Computed values

Formula & Case & Functional & Remark & Highest occupied level of the slab's upper half (relative to vacuum) [eV] & Lowest unoccupied level of the slab's upper half (relative to vacuum) [eV] \\
\hline
(2×1)-reconstructed Si(100) with one Br on every dimer atom after Br→F exchange of 5.1 per nm² & cell area 1.18 nm² & HSE06//r²SCAN+rVV10 & r2SCAN+rVV10 missed its lab check on level shifts & -6.81 & -5.12 \\
4H-polytype SiC(000$\bar{1}$) with a single H on each top C atom, after it has adsorbed 6.1 HCl per nm² & cell area 0.98 nm² & HSE06//r²SCAN+rVV10 & a rebuilt layer, which a real surface needn't reach; on the hexagonally stacked one of this polytype's two terraces; r2SCAN+rVV10 missed its lab check on level shifts & -6.14 & -2.47 \\
HBr-adsorbed β-Si$_3$N$_4$(10$\bar{1}$0) (1.5 molecules/nm², initially bare) & cell area 1.32 nm² & r²SCAN+rVV10 & a rebuilt layer, which a real surface needn't reach & -5.34 & -2.95 \\
initially bare rutile-phase GeO$_2$(110) with O replaced by F (2 F per O) at an areal density of 8.4 O nm⁻² & cell area 1.07 nm² & HSE06//r²SCAN+rVV10 & sensitive to the slab's thickness & -10.78 & -6.05 \\